Relaxed structures from a DFT study of these cases:
- an O vacancy with added S near the interface of amorphous HfO2 on amorphous In2O3
- an O vacancy near the interface of amorphous HfO2 on amorphous In2O3

They can include metastable forms and reference structures, such as a clean host or a free molecule. Learned potentials proposed many of the starting structures, and made any amorphous part.

A periodic cell (Hf40In52O157S, charge +2), relaxed in HSE06:
250
Lattice="11 0 0 0 11 0 0 0 26.2338" pbc="T T T"
O 10.902 9.489 0.028
Hf 5.353 5.478 0.103
O 9.531 7.213 0.344
Hf 7.762 8.197 0.286
O 5.796 9.51 0.279
O 10.967 4.501 0.357
O 1.063 0.872 0.549
O 3.764 6.511 0.556
In 9.815 0.203 0.662
In 1.707 5.667 0.695
O 7.712 0.854 0.764
O 2.709 3.681 0.984
O 2.75 9.73 1.109
In 5.708 0.386 1.406
In 0.732 2.878 1.402
In 4.273 8.352 1.354
O 3.784 1.325 1.616
O 8.706 9.416 1.752
O 9.891 1.917 1.947
O 5.571 4.7 1.911
O 6.586 7.553 1.874
In 10.725 8.376 1.944
In 7.951 2.836 1.973
O 1.447 7.231 2.122
In 2.104 0.203 2.431
O 6.105 2.088 2.637
In 4.229 3.173 2.659
O 8.414 4.757 2.717
O 0.984 4.706 2.835
O 0.282 10.162 3.09
In 6.744 5.912 3.151
O 1.303 1.952 3.303
O 4.164 7.684 3.338
O 5.61 10.285 3.31
In 7.416 9.176 3.379
In 10.183 5.342 3.571
In 2.397 6.535 3.79
O 10.13 7.446 3.791
In 10.236 1.501 3.999
O 8.224 2.145 4.13
O 3.457 4.627 4.133
O 7.361 7.464 4.527
In 6.334 1.069 4.586
O 4.285 2.173 4.647
In 1.614 3.611 4.594
O 2.676 10.688 4.552
In 4.187 9.231 4.732
O 10.475 3.471 4.879
O 7.873 10.514 4.917
O 6.352 4.971 4.998
In 0.845 9.673 5.049
O 2.294 8.095 5.337
O 1.237 5.615 5.518
In 8.194 3.658 5.556
O 9.18 5.485 5.569
O 10.611 0.449 5.719
In 9.263 7.507 5.723
In 4.753 3.877 5.809
In 3.195 1.027 6.158
O 6.582 2.564 6.243
In 6.287 6.753 6.197
O 5.115 0.031 6.256
O 1.73 2.56 6.42
O 4.914 8.262 6.411
O 10.575 8.922 6.527
In 8.907 10.379 6.711
In 10.739 4.775 6.855
In 2.445 6.691 6.948
O 4.276 5.585 7.065
O 7.868 8.35 7.109
In 0.258 1.538 7.5
O 4.149 2.595 7.534
O 9.544 3.103 7.488
O 7.133 5.683 7.749
O 1.889 10.955 7.662
In 5.751 9.517 7.827
In 5.928 1.47 7.858
O 1.484 4.939 8.119
O 10 6.36 8.104
O 7.39 10.862 8.132
O 10.097 0.086 8.436
O 1.654 7.625 8.59
In 0.472 9.331 8.576
In 2.802 3.542 8.772
In 5.426 5.676 8.921
In 8.252 7.227 8.928
O 4.71 0.034 9.067
O 5.897 7.78 9.099
In 8.57 3.455 9.342
O 1.38 2.13 9.42
O 6.772 2.284 9.544
In 0.495 6.054 9.587
O 9.664 8.795 9.64
In 2.695 0.369 9.65
O 4.116 4.58 9.982
In 8.608 10.916 9.988
O 7.218 5.011 10.143
O 10.227 4.457 10.178
O 1.573 9.845 10.437
O 9.26 1.926 10.734
In 5.62 1.12 10.911
O 6.639 10.236 10.938
In 0.246 2.87 11.134
O 7.851 7.513 11.111
In 5.775 8.348 11.094
O 3.611 1.42 11.254
O 3.925 7.27 11.28
O 0.584 7.065 11.415
O 1.701 4.56 11.536
S 6.812 4.636 11.679
In 9.832 8.322 11.694
In 2.191 8.431 11.817
In 3.676 5.248 11.96
O 9.108 10.304 11.973
O 6.769 1.3 12.583
In 8.273 2.749 12.573
O 0.909 1.57 12.755
O 10.195 3.702 12.938
In 0.231 5.476 12.897
In 7.542 6.617 13.049
In 2.965 2.231 13.112
O 4.449 3.657 13.161
O 6.157 8.471 13.166
O 0.345 9.041 13.239
In 7.279 10.355 13.196
O 9.548 6.948 13.343
In 10.446 10.912 13.434
O 3.331 8.984 13.469
O 9.265 1.547 14.044
O 3.802 6.065 14.022
O 1.608 3.857 14.227
O 7.221 3.51 14.367
O 3.662 0.913 14.562
Hf 0.127 2.586 14.634
O 8.877 9.41 14.578
O 6.332 6.147 14.651
O 0.705 6.333 14.742
Hf 4.63 7.944 14.739
In 2.3 10.297 14.733
Hf 5.389 4.206 14.906
O 0.574 0.472 15.146
Hf 10.482 8.014 15.091
O 6.912 0.273 15.152
Hf 2.403 5.445 15.494
Hf 7.958 2.104 15.695
O 9.696 3.529 15.717
O 1.262 8.751 15.689
O 6.333 8.441 15.806
O 3.593 3.807 15.925
O 3.906 9.64 16.039
Hf 4.931 0.524 16.204
O 9.059 6.404 16.178
O 5.903 2.486 16.319
O 3.433 7.1 16.29
Hf 8.078 9.947 16.479
O 9.185 0.696 16.598
O 0.929 2.4 16.598
Hf 7.106 6.774 16.602
O 5.741 5.206 16.783
O 9.982 9.091 16.859
Hf 9.371 4.665 17.308
Hf 0.144 0.729 17.41
O 1.782 5.011 17.365
Hf 2.328 8.456 17.382
O 8.068 3.125 17.54
O 6.279 10.655 17.489
O 3.642 1.062 17.605
Hf 2.588 3.066 17.655
O 7.776 8.28 17.833
O 1.488 10.301 17.901
Hf 6.28 3.862 18.094
O 0.716 7.421 18.127
O 7.66 5.521 18.326
O 4.42 3.319 18.567
O 10.633 4.405 18.768
O 8.524 10.274 18.808
O 1.519 1.606 18.941
Hf 9.965 8.535 18.866
O 10.109 1.486 19.035
Hf 6.589 9.6 19.14
O 3.207 8.963 19.195
Hf 2.934 0.068 19.388
Hf 1.233 5.768 19.367
O 5.832 7.764 19.44
O 2.143 3.826 19.618
O 3.164 6.22 19.595
O 9.049 7.141 19.932
O 4.977 10.651 19.915
Hf 0.245 2.868 20.128
O 6.111 4.408 20.133
Hf 7.133 6.343 20.298
O 10.516 9.838 20.28
Hf 8.963 0.517 20.419
Hf 4.086 3.568 20.521
O 7.211 1.725 20.581
O 0.488 7.371 20.642
Hf 4.033 7.597 20.574
O 3.662 1.609 20.801
O 7.21 10.167 21.053
O 0.308 4.849 21.167
O 1.949 10.646 21.215
O 9.597 2.398 21.328
O 8.442 5.059 21.317
Hf 5.644 0.69 21.542
O 5.483 6.609 21.626
Hf 7.46 3.405 21.835
Hf 0.853 9.018 21.77
O 3.209 4.656 21.943
Hf 9.903 6.468 21.862
O 1.096 2.386 21.974
O 7.816 7.514 22.028
O 5.379 2.777 22.145
O 2.771 7.95 22.106
O 9.328 0.045 22.37
O 10.014 8.451 22.671
O 4.268 10.844 22.725
Hf 2.5 1 22.799
Hf 8.05 9.493 22.9
Hf 1.323 4.376 23
O 6.499 4.703 23.229
O 0.577 6.364 23.236
Hf 10.242 1.687 23.28
O 6.779 0.232 23.497
O 8.226 2.656 23.487
Hf 6.597 6.714 23.489
Hf 4.446 4.32 23.552
O 6.186 8.742 23.688
O 0.842 0.497 23.805
O 2.98 2.767 23.785
O 1.157 8.933 23.869
O 10.752 3.57 23.963
O 9.106 6.233 23.954
Hf 2.626 7.243 24.092
O 4.675 6.3 24.193
O 2.54 5.174 24.419
Hf 5.042 10.25 24.546
Hf 10.461 7.813 24.73
O 3.163 0.403 24.848
O 8.596 8.994 24.823
O 9.376 1.029 25.026
O 3.517 8.871 24.958
Hf 7.446 1.684 25.093
In 9.405 4.618 25.266
O 4.942 3.77 25.444
Hf 1.766 10.109 25.533
O 5.495 1.078 25.572
O 6.877 6.569 25.598
O 1.238 7.234 25.621
In 3.51 2.203 25.871
O 7.886 3.473 26.115

A periodic cell (Hf40In52O157S, charge +2), relaxed in HSE06:
250
Lattice="11 0 0 0 11 0 0 0 26.2338" pbc="T T T"
O 10.887 9.505 0.021
Hf 5.355 5.489 0.108
O 9.524 7.22 0.335
Hf 7.748 8.204 0.28
O 5.789 9.511 0.28
O 10.966 4.514 0.373
O 1.047 0.88 0.564
O 3.761 6.511 0.573
In 9.814 0.223 0.687
In 1.702 5.686 0.708
O 7.718 0.867 0.776
O 2.705 3.681 0.975
O 2.749 9.741 1.101
In 5.717 0.382 1.403
In 0.737 2.888 1.406
In 4.257 8.356 1.372
O 3.791 1.322 1.611
O 8.672 9.408 1.755
O 5.587 4.678 1.899
O 6.554 7.542 1.864
In 10.698 8.371 1.927
O 9.883 1.953 1.973
In 7.95 2.889 1.993
O 1.438 7.26 2.126
In 2.093 0.199 2.435
In 4.234 3.16 2.627
O 8.409 4.832 2.646
O 6.126 2.081 2.651
O 0.999 4.745 2.85
O 0.261 10.151 3.057
In 6.706 5.913 3.177
O 1.315 1.965 3.311
O 5.609 10.286 3.319
O 4.14 7.678 3.355
In 7.372 9.128 3.368
In 10.163 5.329 3.565
In 2.367 6.538 3.801
O 10.07 7.455 3.776
In 10.237 1.615 4.034
O 3.494 4.591 4.079
O 8.254 2.28 4.206
In 6.375 1.051 4.543
O 2.645 10.639 4.521
O 4.256 2.096 4.649
In 1.673 3.617 4.608
O 7.198 7.458 4.579
In 4.177 9.181 4.791
O 10.594 3.531 4.927
O 7.882 10.488 4.911
O 6.331 4.917 4.981
In 0.787 9.62 5.002
O 2.253 8.112 5.349
O 9.2 5.504 5.55
O 1.389 5.616 5.557
O 10.663 0.49 5.704
In 4.725 3.811 5.746
In 9.109 7.536 5.662
In 8.078 3.73 5.764
In 3.169 0.932 6.11
O 6.55 2.388 6.207
O 5.052 10.881 6.261
In 6.214 6.57 6.397
O 1.864 2.564 6.493
O 4.764 8.105 6.503
O 10.441 8.94 6.493
In 8.957 10.502 6.667
In 10.775 4.855 6.812
In 2.634 6.732 6.981
O 4.371 5.46 7.08
O 7.696 8.052 7.137
In 0.291 1.566 7.503
O 9.64 3.1 7.468
O 7.198 4.968 7.555
O 4.308 2.735 7.655
O 1.897 10.95 7.666
In 5.907 1.312 7.815
In 5.77 9.372 7.84
O 1.465 4.975 8.12
O 7.414 10.79 8.11
O 9.886 6.288 8.207
O 10.11 0.104 8.419
O 1.612 7.63 8.524
In 0.46 9.338 8.552
In 2.7 3.508 8.718
In 5.646 4.437 8.784
O 4.72 0.001 9.07
In 8.207 7.225 9.063
O 6.067 7.754 9.125
In 8.672 3.533 9.281
O 1.349 2.086 9.439
O 6.611 2.5 9.422
In 0.485 6.084 9.58
In 2.694 0.343 9.667
O 9.664 8.821 9.651
O 4.051 4.439 9.993
In 8.642 10.865 9.992
O 7.339 5.098 10.114
O 10.297 4.448 10.221
O 1.559 9.823 10.426
O 9.185 1.95 10.668
In 5.61 1.13 10.875
O 6.644 10.244 10.93
In 5.772 8.302 11.074
In 0.255 2.854 11.169
O 7.913 7.574 11.21
O 3.607 1.363 11.276
O 3.898 7.289 11.324
O 0.598 7.064 11.418
O 1.732 4.532 11.603
S 6.878 4.738 11.659
In 9.882 8.35 11.727
In 2.189 8.447 11.847
In 3.71 5.257 11.913
O 9.119 10.329 11.991
O 6.766 1.342 12.527
In 8.268 2.783 12.557
O 0.909 1.574 12.775
O 10.193 3.708 12.945
In 0.26 5.472 12.909
In 2.966 2.264 13.102
O 4.473 3.668 13.13
In 7.582 6.695 13.108
O 6.138 8.495 13.159
O 0.368 9.061 13.244
In 7.254 10.383 13.16
O 9.597 6.956 13.38
O 3.328 8.995 13.498
In 10.41 10.901 13.504
O 9.25 1.569 14.037
O 3.871 6.041 14.06
O 7.21 3.523 14.349
O 1.601 3.867 14.26
O 3.657 0.943 14.563
Hf 0.122 2.597 14.646
O 8.893 9.414 14.578
O 6.381 6.162 14.667
O 0.743 6.355 14.747
Hf 4.635 7.964 14.748
In 2.304 10.326 14.742
Hf 5.381 4.244 14.886
O 6.909 0.285 15.123
Hf 10.496 8.008 15.12
O 0.571 0.49 15.169
Hf 2.425 5.457 15.506
Hf 7.95 2.128 15.687
O 9.685 3.55 15.714
O 1.264 8.78 15.698
O 6.341 8.459 15.807
O 3.602 3.809 15.925
O 3.91 9.664 16.049
Hf 4.929 0.549 16.201
O 9.077 6.428 16.197
O 5.905 2.502 16.316
O 3.432 7.126 16.298
Hf 8.076 9.964 16.471
O 9.176 0.715 16.589
O 0.911 2.417 16.616
Hf 7.112 6.791 16.614
O 5.734 5.232 16.783
O 9.984 9.122 16.869
Hf 9.371 4.676 17.314
Hf 0.134 0.739 17.422
O 1.794 5.024 17.372
Hf 2.328 8.476 17.389
O 8.062 3.142 17.539
O 6.286 10.68 17.478
O 3.636 1.079 17.603
Hf 2.585 3.074 17.658
O 7.78 8.303 17.834
O 1.486 10.318 17.913
Hf 6.272 3.88 18.085
O 0.713 7.434 18.123
O 7.659 5.537 18.326
O 4.418 3.329 18.569
O 10.635 4.419 18.77
O 8.523 10.297 18.812
O 1.516 1.619 18.95
Hf 9.962 8.552 18.87
O 10.102 1.506 19.04
Hf 6.589 9.623 19.136
O 3.209 8.981 19.201
Hf 2.933 0.085 19.392
Hf 1.234 5.781 19.367
O 5.835 7.785 19.442
O 2.142 3.839 19.622
O 3.164 6.236 19.596
O 9.045 7.156 19.933
O 4.979 10.676 19.91
Hf 0.244 2.883 20.134
O 6.109 4.422 20.129
Hf 7.13 6.356 20.299
O 10.513 9.855 20.284
Hf 8.961 0.533 20.426
Hf 4.086 3.583 20.523
O 7.211 1.739 20.588
O 0.484 7.386 20.638
Hf 4.033 7.613 20.575
O 3.658 1.624 20.806
O 7.206 10.181 21.053
O 0.306 4.863 21.168
O 1.946 10.66 21.218
O 9.596 2.414 21.335
O 8.44 5.072 21.317
Hf 5.642 0.706 21.545
O 5.479 6.62 21.626
Hf 7.46 3.418 21.839
Hf 0.85 9.031 21.77
O 3.207 4.669 21.945
Hf 9.9 6.48 21.861
O 1.093 2.401 21.98
O 7.812 7.526 22.029
O 5.378 2.791 22.145
O 2.768 7.964 22.105
O 9.324 0.06 22.377
O 10.01 8.465 22.669
O 4.265 10.856 22.726
Hf 2.496 1.012 22.8
Hf 8.043 9.507 22.899
Hf 1.32 4.389 23.003
O 6.496 4.716 23.228
O 0.579 6.38 23.232
Hf 10.238 1.702 23.289
O 6.775 0.242 23.499
O 8.222 2.664 23.491
Hf 6.591 6.726 23.488
Hf 4.444 4.334 23.554
O 6.177 8.753 23.686
O 0.84 0.511 23.811
O 2.983 2.777 23.785
O 1.151 8.946 23.867
O 10.75 3.586 23.972
O 9.111 6.243 23.952
Hf 2.619 7.253 24.089
O 4.67 6.313 24.196
O 2.537 5.185 24.42
Hf 5.036 10.258 24.546
Hf 10.455 7.829 24.727
O 8.583 8.999 24.82
O 3.158 0.412 24.851
O 9.379 1.044 25.039
O 3.509 8.88 24.954
Hf 7.45 1.696 25.104
In 9.405 4.639 25.28
O 4.943 3.783 25.445
Hf 1.757 10.117 25.533
O 5.497 1.085 25.577
O 6.878 6.573 25.592
O 1.233 7.247 25.623
In 3.515 2.212 25.864
O 7.888 3.483 26.118

A periodic cell (Hf40In52O157S, charge +1, net moment 1 μB), relaxed in HSE06:
250
Lattice="11 0 0 0 11 0 0 0 26.2338" pbc="T T T"
O 10.87 9.484 0.031
Hf 7.72 8.121 0.238
O 9.522 7.157 0.294
O 5.798 9.436 0.304
O 0.004 4.526 0.385
Hf 5.595 5.471 0.353
In 1.807 5.655 0.503
O 3.898 6.423 0.535
In 9.836 0.225 0.621
O 1.049 0.818 0.585
O 7.732 0.85 0.742
O 2.715 3.645 0.997
O 2.745 9.65 1.123
In 5.725 0.311 1.407
In 0.758 2.883 1.425
In 4.257 8.274 1.384
O 3.776 1.242 1.61
O 6.551 7.1 1.66
O 8.631 9.306 1.715
O 9.91 1.941 1.918
In 10.704 8.272 1.904
In 7.933 2.784 2.027
O 5.572 4.574 2.126
O 1.464 7.136 2.06
In 2.106 0.11 2.463
O 6.099 1.98 2.657
In 4.195 3.033 2.697
O 0.956 4.65 2.908
O 8.24 4.588 3.139
O 0.217 10.089 3.077
O 1.34 1.885 3.305
O 5.627 10.145 3.262
O 4.211 7.511 3.363
In 7.469 9.123 3.377
In 6.522 5.888 3.451
In 10.148 5.296 3.636
In 2.354 6.374 3.748
O 10.013 7.39 3.767
In 10.289 1.391 3.944
O 8.248 1.882 4.083
O 3.464 4.466 4.16
O 7.17 7.508 4.541
O 2.649 10.485 4.533
In 6.307 0.89 4.569
In 1.571 3.531 4.645
O 4.304 1.96 4.656
O 10.419 3.367 4.838
In 4.195 8.999 4.854
In 0.758 9.476 5.024
O 7.833 10.358 4.983
O 2.22 7.948 5.271
In 8.198 3.542 5.365
O 6.328 4.961 5.397
O 1.227 5.508 5.53
O 10.702 0.373 5.691
O 9.149 5.4 5.66
In 8.932 7.423 5.723
In 4.734 3.659 5.821
In 3.162 0.807 6.142
O 6.646 2.355 6.198
O 5.059 10.693 6.206
O 1.802 2.465 6.424
O 10.315 8.817 6.466
O 4.636 7.921 6.64
In 8.988 10.492 6.647
In 10.709 4.735 6.901
In 2.509 6.612 6.953
In 5.945 6.274 7.087
O 4.105 5.172 7.212
O 7.522 7.717 7.305
O 9.634 2.923 7.425
In 0.321 1.46 7.527
O 4.181 2.319 7.494
O 1.865 10.835 7.653
In 5.935 1.247 7.802
In 5.707 9.274 7.905
O 7.38 10.697 8.007
O 1.455 4.858 8.103
O 10.027 6.3 8.162
O 10.114 10.97 8.424
O 1.578 7.548 8.512
In 2.861 3.495 8.56
O 7.202 5.002 8.611
In 0.351 9.166 8.648
O 4.633 10.872 9.02
In 8.318 6.907 9.114
O 5.848 7.505 9.134
In 8.601 3.308 9.21
O 1.409 2.074 9.371
O 6.598 2.229 9.557
In 0.55 5.924 9.64
In 2.58 0.253 9.669
O 9.48 8.703 9.703
O 10.144 4.337 10.025
In 8.627 10.707 9.96
In 5.951 4.212 10.081
O 3.997 4.131 10.175
O 1.377 9.799 10.481
O 9.218 1.748 10.629
S 3.916 7.315 10.607
O 6.731 9.957 10.565
In 5.5 0.639 10.849
In 0.204 2.885 11.04
O 3.566 1.161 11.325
O 1.492 4.583 11.269
O 7.904 6.989 11.253
O 0.354 7.11 11.303
In 6.127 8.107 11.262
O 7.464 4.199 11.451
In 9.652 8.214 11.821
In 3.382 5.24 11.939
In 1.922 8.428 12.05
O 8.998 10.225 12.068
In 8.108 2.429 12.371
O 6.627 1.009 12.484
O 0.829 1.679 12.676
O 10.019 3.985 12.93
In 3.021 2.272 13.043
O 4.441 3.813 13.037
In 0.398 5.608 12.979
In 8.236 5.386 13.056
O 2.281 6.526 13.187
O 5.941 8.764 13.194
O 0.208 9.037 13.272
In 10.484 10.975 13.342
O 3.236 9.241 13.44
In 7.303 10.28 13.444
O 9.639 6.884 13.464
O 9.272 1.609 13.941
O 7.208 3.429 14.109
O 1.64 3.893 14.055
O 4.451 6.152 14.361
O 3.677 1.107 14.602
Hf 0.098 2.725 14.561
O 7.051 5.908 14.648
Hf 4.558 8.198 14.716
O 8.818 9.394 14.742
Hf 5.45 4.415 14.823
In 2.301 10.5 14.788
O 0.553 0.624 15.071
O 0.575 6.272 15.119
O 6.956 0.431 15.209
Hf 10.49 8.013 15.207
Hf 2.508 5.651 15.368
Hf 7.974 2.277 15.645
O 9.652 3.691 15.626
O 1.238 8.908 15.656
O 3.611 3.956 15.836
O 6.212 8.45 15.79
O 3.904 9.845 16.049
Hf 4.958 0.698 16.217
O 3.313 7.318 16.227
O 5.952 2.666 16.284
O 9.222 6.635 16.36
O 0.909 2.552 16.527
Hf 7.168 6.884 16.479
O 9.213 0.914 16.577
Hf 8.159 10.153 16.564
O 5.743 5.394 16.721
O 10.099 9.427 16.959
Hf 9.427 4.811 17.271
O 1.884 5.167 17.332
Hf 0.152 0.865 17.387
Hf 2.268 8.605 17.369
O 8.083 3.293 17.49
O 6.274 10.764 17.49
O 3.713 1.236 17.633
Hf 2.597 3.263 17.582
O 7.842 8.44 17.777
O 1.567 10.498 17.834
Hf 6.28 4.034 18.023
O 0.688 7.559 18.114
O 7.673 5.656 18.274
O 4.412 3.527 18.53
O 10.674 4.506 18.733
O 8.501 10.439 18.823
O 1.532 1.766 18.885
Hf 9.953 8.654 18.855
O 10.131 1.585 19.044
Hf 6.592 9.712 19.133
O 3.198 9.111 19.155
Hf 1.252 5.883 19.323
Hf 2.955 0.222 19.353
O 5.856 7.877 19.37
O 2.156 3.961 19.614
O 3.165 6.356 19.58
O 9.037 7.25 19.933
O 4.981 10.738 19.934
Hf 0.272 2.979 20.115
O 6.145 4.49 20.103
Hf 7.149 6.434 20.241
O 10.514 9.949 20.271
Hf 8.976 0.63 20.44
Hf 4.103 3.697 20.507
Hf 4.041 7.759 20.501
O 7.228 1.82 20.618
O 0.485 7.476 20.609
O 3.695 1.734 20.766
O 7.213 10.256 21.067
O 0.299 4.942 21.154
O 1.947 10.781 21.191
O 9.624 2.493 21.343
O 8.446 5.151 21.29
Hf 5.652 0.796 21.548
O 5.474 6.714 21.503
Hf 0.857 9.129 21.737
Hf 7.449 3.519 21.844
Hf 9.917 6.55 21.833
O 1.131 2.5 21.965
O 3.213 4.723 21.98
O 7.806 7.586 22.042
O 2.781 8.12 22.032
O 5.386 2.867 22.154
O 9.33 0.132 22.389
O 10.019 8.53 22.65
O 4.273 10.962 22.744
Hf 2.488 1.088 22.806
Hf 8.058 9.562 22.895
Hf 1.333 4.463 22.985
O 0.704 6.486 23.149
O 6.453 4.817 23.185
Hf 10.245 1.791 23.281
Hf 6.433 6.838 23.385
O 6.793 0.336 23.531
O 8.218 2.792 23.525
Hf 4.441 4.398 23.619
O 6.155 8.866 23.638
O 0.83 0.61 23.795
O 3.024 2.819 23.822
O 1.147 9.046 23.834
O 9.299 6.257 23.926
O 4.527 6.447 23.948
O 10.781 3.655 23.976
Hf 2.605 7.321 23.986
O 2.492 5.225 24.5
Hf 5.015 10.312 24.543
Hf 10.47 7.87 24.695
O 8.575 8.994 24.814
O 3.138 0.438 24.882
O 3.51 8.924 24.919
O 9.375 1.128 25.026
Hf 7.446 1.753 25.098
In 9.429 4.692 25.304
O 6.866 6.568 25.413
O 4.999 3.882 25.511
O 5.497 1.109 25.612
O 1.271 7.346 25.592
Hf 1.774 10.102 25.56
In 3.569 2.236 25.883
O 7.867 3.578 26.206

A periodic cell (Hf40In52O157S), relaxed in HSE06:
250
Lattice="11 0 0 0 11 0 0 0 26.2338" pbc="T T T"
O 10.877 9.479 0.032
Hf 7.724 8.113 0.234
Hf 5.575 5.494 0.335
O 9.523 7.148 0.286
O 5.797 9.448 0.295
O 0.001 4.522 0.411
In 1.805 5.655 0.542
O 3.88 6.442 0.526
In 9.833 0.216 0.618
O 1.052 0.819 0.578
O 7.736 0.845 0.74
O 2.722 3.648 0.988
O 2.755 9.668 1.11
In 5.726 0.326 1.4
In 0.773 2.87 1.425
In 4.26 8.283 1.399
O 3.783 1.259 1.611
O 6.51 7.113 1.62
O 8.646 9.304 1.701
O 9.916 1.924 1.918
In 10.736 8.282 1.903
In 7.948 2.799 2.023
O 5.573 4.585 2.101
O 1.505 7.165 2.067
In 2.119 0.114 2.463
O 6.112 1.994 2.644
In 4.208 3.051 2.703
O 1.021 4.671 2.898
O 8.295 4.657 2.964
O 0.245 10.088 3.092
O 1.359 1.893 3.298
O 5.629 10.181 3.256
In 6.589 5.863 3.409
O 4.209 7.558 3.377
In 7.46 9.174 3.354
In 10.171 5.247 3.582
O 10.086 7.349 3.725
In 2.369 6.406 3.778
In 10.291 1.396 3.945
O 8.254 1.965 4.097
O 3.497 4.491 4.169
O 7.218 7.509 4.439
O 2.68 10.516 4.531
In 6.325 0.933 4.569
In 1.603 3.545 4.649
O 4.331 2.002 4.663
O 10.46 3.365 4.791
In 4.223 9.026 4.883
O 7.877 10.414 4.941
In 0.816 9.521 5.059
O 2.267 7.974 5.31
O 6.409 4.958 5.372
In 8.277 3.512 5.506
O 9.218 5.393 5.622
O 1.288 5.519 5.558
In 9.011 7.424 5.596
O 10.687 0.383 5.692
In 4.778 3.703 5.836
In 3.188 0.84 6.145
O 6.658 2.36 6.226
O 5.087 10.724 6.192
O 1.799 2.467 6.422
O 10.374 8.813 6.447
O 4.693 7.95 6.669
In 8.986 10.427 6.651
In 10.758 4.801 6.927
In 2.586 6.627 6.994
In 6.058 6.326 7.052
O 7.66 7.761 7.117
O 4.206 5.226 7.216
O 9.621 2.975 7.379
In 0.319 1.454 7.513
O 4.187 2.348 7.498
O 1.879 10.838 7.619
In 5.931 1.238 7.801
In 5.764 9.264 7.951
O 7.397 10.699 8.021
O 1.511 4.869 8.126
O 10.034 6.292 8.226
O 10.111 10.974 8.412
O 1.564 7.543 8.502
In 2.862 3.466 8.619
O 7.242 4.978 8.556
In 0.342 9.156 8.651
O 4.644 10.862 9.006
In 8.297 7.009 9.063
O 6.197 7.554 9.105
In 8.61 3.335 9.211
O 1.406 2.044 9.369
O 6.582 2.24 9.543
In 2.581 0.213 9.654
In 0.576 5.912 9.675
O 9.476 8.728 9.713
In 5.944 4.251 10.004
O 10.213 4.277 9.995
In 8.626 10.723 9.981
O 4.001 4.119 10.212
O 1.356 9.793 10.464
O 9.198 1.759 10.62
O 6.719 9.989 10.636
S 3.763 7.317 10.651
In 5.503 0.687 10.834
In 0.216 2.843 11.064
In 6.047 8.074 11.176
O 3.557 1.149 11.299
O 1.501 4.561 11.316
O 7.9 7.003 11.324
O 0.326 7.083 11.334
O 7.433 4.214 11.42
In 9.641 8.214 11.837
In 3.371 5.291 11.991
In 1.929 8.397 12.045
O 8.983 10.224 12.073
In 8.114 2.471 12.373
O 6.611 1.063 12.484
O 0.863 1.71 12.726
O 9.96 3.976 12.915
In 2.996 2.257 13.013
In 8.175 5.465 12.99
In 0.359 5.575 13.007
O 4.383 3.809 13.071
O 5.905 8.72 13.15
O 2.205 6.491 13.316
O 0.21 9.007 13.292
In 7.217 10.277 13.367
O 9.641 6.877 13.505
O 3.22 9.231 13.463
In 10.316 10.852 13.563
O 9.248 1.616 13.955
O 7.165 3.41 14.118
O 1.577 3.933 14.125
O 4.446 6.151 14.344
O 3.649 1.104 14.6
Hf 0.084 2.709 14.563
O 7.034 5.892 14.65
Hf 4.547 8.191 14.696
O 8.825 9.472 14.687
Hf 5.426 4.402 14.82
In 2.276 10.494 14.775
O 0.529 0.611 15.117
O 6.916 0.412 15.187
O 0.521 6.242 15.249
Hf 10.493 7.962 15.226
Hf 2.476 5.646 15.365
Hf 7.946 2.265 15.639
O 9.629 3.673 15.628
O 1.225 8.905 15.669
O 6.234 8.467 15.752
O 3.59 3.955 15.852
O 3.884 9.839 16.058
Hf 4.931 0.688 16.208
O 3.317 7.309 16.233
O 5.928 2.651 16.3
O 9.166 6.633 16.371
O 0.89 2.55 16.544
Hf 7.129 6.871 16.477
Hf 8.112 10.131 16.54
O 9.183 0.884 16.573
O 5.715 5.381 16.725
O 10.044 9.366 16.931
Hf 9.415 4.805 17.257
Hf 0.134 0.867 17.392
O 1.879 5.162 17.367
Hf 2.268 8.6 17.362
O 8.068 3.288 17.488
O 6.255 10.763 17.488
O 3.687 1.22 17.634
Hf 2.583 3.262 17.584
O 7.792 8.432 17.781
O 1.526 10.484 17.854
Hf 6.264 4.02 18.022
O 0.682 7.561 18.124
O 7.647 5.646 18.278
O 4.398 3.507 18.539
O 10.653 4.504 18.736
Hf 9.936 8.646 18.844
O 8.493 10.425 18.815
O 1.512 1.756 18.898
O 10.105 1.589 19.041
Hf 6.579 9.707 19.129
O 3.187 9.104 19.16
Hf 1.244 5.874 19.318
Hf 2.936 0.216 19.353
O 5.839 7.875 19.383
O 2.142 3.949 19.628
O 3.16 6.341 19.596
O 9.032 7.238 19.924
O 4.968 10.738 19.934
Hf 0.254 2.978 20.115
O 6.131 4.48 20.106
Hf 7.139 6.425 20.232
O 10.502 9.938 20.266
Hf 8.967 0.618 20.434
Hf 4.088 3.688 20.51
Hf 4.03 7.75 20.508
O 7.219 1.81 20.612
O 0.481 7.463 20.62
O 3.675 1.725 20.778
O 7.206 10.249 21.063
O 0.285 4.932 21.162
O 1.935 10.771 21.197
O 9.612 2.485 21.341
O 8.435 5.146 21.286
Hf 5.643 0.787 21.548
O 5.466 6.702 21.507
Hf 0.849 9.118 21.738
Hf 7.442 3.509 21.837
Hf 9.912 6.541 21.829
O 1.113 2.491 21.973
O 3.205 4.72 21.982
O 7.803 7.583 22.034
O 2.775 8.11 22.043
O 5.378 2.856 22.153
O 9.329 0.123 22.384
O 10.014 8.522 22.648
O 4.267 10.95 22.742
Hf 2.486 1.082 22.803
Hf 8.053 9.556 22.893
Hf 1.326 4.456 22.99
O 6.449 4.806 23.18
O 0.698 6.478 23.155
Hf 10.243 1.786 23.277
Hf 6.438 6.827 23.379
O 6.788 0.321 23.524
O 8.214 2.768 23.508
Hf 4.436 4.393 23.617
O 6.152 8.854 23.639
O 0.831 0.601 23.8
O 3.019 2.815 23.818
O 1.14 9.035 23.839
O 9.295 6.249 23.92
O 10.775 3.647 23.988
O 4.533 6.439 23.965
Hf 2.601 7.31 23.999
O 2.492 5.216 24.497
Hf 5.018 10.305 24.545
Hf 10.47 7.861 24.692
O 8.575 8.99 24.81
O 3.145 0.442 24.879
O 3.504 8.924 24.912
O 9.377 1.111 25.019
Hf 7.452 1.749 25.095
In 9.434 4.702 25.32
O 6.883 6.555 25.4
O 4.998 3.883 25.506
O 5.501 1.113 25.602
O 1.26 7.323 25.597
Hf 1.774 10.111 25.552
In 3.576 2.24 25.881
O 7.885 3.555 26.18
